When Ge₃Te₂Cl₂ (space group R3̄m) is calculated with r2SCAN+rVV10, the net magnetic moment is 0.00 μB/atom.